We ran DFT (r2SCAN) on Au6Pd2Cr in C2/m, monoclinic and found that its magnetic moment per atom is 0.46 Bohr magnetons per atom. When Co3GeO4 in I-42m, tetragonal is calculated with DFT (r2SCAN), the magnetic moment per atom is 0.91 Bohr magnetons per atom.